Within HSE06 ΔSCF on r2SCAN geometries, Na at the Zn position next to S at the O position (NaZn–SO) in wurtzite zinc oxide (charge +3, atom: O with 1 S at 1.63 Å, 2 Zn at 2.13 to 2.15 Å and 1 Na at 2.29 Å, 1.5 Å from the defect) (remark: such values missed their lab check) is found to have an O 1s binding energy shift with respect to the pristine bulk of 2.85 eV.
Within LAK ΔSCF on r2SCAN geometries, the O atom (of those within 4 Å) whose 1s level changes most at an O vacancy (charge 0) in amorphous In-Zn mixed oxide with a molar In-to-Zn ratio of 1:5 (remark: not checked against measurements; a learned potential made the glass; some sites may ionize in a larger cell) is found to have a mean O 1s binding energy of 8 sites minus that of all O atoms in the defect-free film of 0.09 eV, a minimum ΔEB(O 1s) over 8 sites, referenced to the mean for O in the defect-free film of -0.56 eV, an O 1s core-level binding energy shift relative to the O average in the defect-free film (maximum over 8 sites) of 0.51 eV, a 1-sigma scatter of the oxygen 1s core-electron binding energy shift (ΔCEBE) across 8 sites of 0.31 eV, a mean core-level binding-energy shift ΔEB of O 1s (3 sites bonded to 1 In and 3 Zn, zero at the O average of the defect-free film) of 0.32 eV and a ΔEB(O 1s) relative to the O average in the defect-free film (mean of the 3 sites coordinated to 4 Zn) of 0.06 eV.
An O atom (bonded to 2 Si at 1.62 to 1.67 Å with an angle of 128°; 5.7 Å from the defect's centre; 1.0 Å into the amorphous SiO2 from the interface) at interstitial H (charge -1; 4.5 Å into the Si from the interface) in a stack of SiO2/Si(110) was studied in PBEsol ΔSCF on HSE06 geometries (remark: atoms' shifts narrowly missed their lab check; one small model of the interface), where its O 1s XPS peak shift toward higher binding energy from the average position inside the amorphous SiO2 before the defect is introduced equals -1.30 eV, its initial-state O 1s CLS vs. the mean line of the defect-free a-SiO2 interior equals -0.24 eV and its total minus initial-state O 1s BE shift, both measured from the mean line inside the amorphous SiO2 with the defect absent equals -1.06 eV.
Within r2SCAN ΔSCF on r2SCAN+rVV10 geometries, an O atom (in C2H4O; bonded to C, and to Si of the surface) of reacted MeCHO (inserted into a surface Si-N bond) on NH2/NH-terminated a-Si3N4 (4.3 NH2 nm⁻², 4.3 NH nm⁻²) (coverage 0.86 per nm²) (remark: not checked against measurements; one small patch, and a learned potential made the glass; the surface is metastable, as it has a lower form; other products may be lower) is found to have a core-level O 1s binding-energy shift (relative to O bonded to C in gaseous MeCHO) of -3.10 eV, an initial-state part of the O 1s shift (relative to O bonded to C in gaseous MeCHO) of -1.15 eV and a final-state (screening) part of the O 1s shift (relative to O bonded to C in gaseous MeCHO) of -1.95 eV.